Crystal  Case  Theory  Remark  Result
(010) β-Ga$_{2}$O$_{3}$ hydroxylated to 5.8 bridging and 5.8 terminal OH/nm²  surface O atom (bonded to H and 2 Ga; donating an H bond to O; 1.7 Å below the surface's top heavy atom; one of 8 alike)  HSE06 ΔSCF on r2SCAN+rVV10 geometries  its lab check passed, but had no case like this  O 1s BE (vs. E$_{vac}$, one-point calibration to experiment) 536.93 eV; O 1s chemical shift referenced to the substrate's own O 1s line 1.17 eV
clean (0001) surface of ruthenium  reaction [C4H9O3P]H* + HfCp(NMe2)3 → [C4H9O3P]Hf(C5H5)(NMe2)2* + HNMe2 (HfCp(NMe2)3 = (cyclopentadienyl)tris(dimethylamido)hafnium) at a full inhibitor layer of butylphosphonic acid (bound by BuPO3H2 → PC4H10O3* + ½ H2; 5.7 per nm²), less one molecule per cell,, 1.57 nm² supercell  rev-vdW-DF2//r2SCAN+rVV10  not checked against measurements; an unconfirmed saddle; the reference layer relaxed to a lower form  E$_{TS}$ relative to the separated reactants 1.96 eV; energy barrier with respect to the adsorbed state 2.52 eV
clean (110) surface of molybdenum  reaction MoO2Cl2 → MoO2Cl* + Cl* at a full inhibitor layer of methoxytrimethylsilane (bound by SiMe3(OMe) → SiC4H11O* + ½ H2; 2.6 per nm²), 1.54 nm² supercell  r2SCAN+rVV10  not checked against measurements; an unconfirmed saddle  E$_{TS}$ relative to the separated reactants -4.53 eV; energy barrier with respect to the adsorbed state 0.07 eV
amorphous phase of InGaZnO$_{4}$ (3 K/ps quench)  Ga atom (with a share of the trapped electrons; neighbours O at 1.85, 1.86 and 1.95 Å; nearest metal In at 2.62 Å; 1.54 Å from the defect) at an O vacancy (charge 0; the missing O was bonded to 2 In and 1 Ga; nearest metals Ga at 1.5 Å, In at 1.8 Å, In at 2.4 Å, Zn at 3.2 Å and Zn at 3.2 Å)  HSE06 ΔSCF on r2SCAN geometries  not checked against measurements; a learned potential made the glass  XPS chemical shift ΔE$_{b}$ of the Ga 2p level relative to its mean in the defect-free film -0.37 eV
gas-phase reaction NH2CH2CH2NH2 → 2 CH2NH2  -  PBE0-D3(BJ)  not checked against measurements  reaction enthalpy at 298 K 298.2 kJ/mol; entropy change of the reaction at 298 K and 1 bar 183 J/(mol K)
Si-N bond breaking by H$_{3}$PO$_{4}$(aq) in SiCN modeled as a Si(CH$_{2}$SiH$_{3}$)(OH)$_{2}$-NHSiH$_{3}$ cluster  explicit solvation by 3 further H2O, 1 mol dm⁻³ etchant, by an associative mechanism  LC-ωPBE-D3(BJ)/SMD//B3LYP-D4  this method missed its lab check; ωB97M-V's Si-N barriers are far below those from measured etch rates  activation free energy at 25 °C (largest rise from the reactants or any earlier minimum) 38.6 kJ/mol; log10(k$_{Eyring}$/s⁻¹) per bond at 25 °C with 1 mol/L etchant 6.0
isolated ZnO(11$\bar{2}$0) slab of 10 cation planes built from the P6_3mc wurtzite phase  bare slab subjected to a biaxial strain of -2%  PBEsol on r2SCAN+rVV10 geometries  not checked against measurements  γ$_{surf}$ (mean of both faces, relative to the equally strained crystal) 1.11 J/m²; energy relative to the bulk wurtzite (P63mc) phase without strain 205.7 meV per cation; energy of the equally strained crystal that it was cut from relative to the bulk wurtzite (P63mc) phase without strain 12.2 meV per cation; abs. face-to-face vacuum-level offset 0.01 eV
amorphous Si3N4 with 4.3 NH2 and 4.3 NH per nm²  reaction N-H* + Hf(NMe2)4 → N-Hf(NMe2)3* + HNMe2 (Hf(NMe2)4 = tetrakis(dimethylamido)hafnium), 1.16 nm² cell  HSE06-D3(BJ)//r2SCAN+rVV10  not checked against measurements; includes a surface proton's move; its edge-sharing tetrahedra may be unusually reactive; one patch of a glass that a learned potential made; the slab has a lower form  reaction energy from the separated reactants to the adsorbed products -1.04 eV; ΔE$_{r}$ for non-interacting reactants going to non-interacting products -0.52 eV; reaction energy from the separated reactants to the separated products, with the surface annealed -1.28 eV; E$_{des}$ of the gaseous product 0.53 eV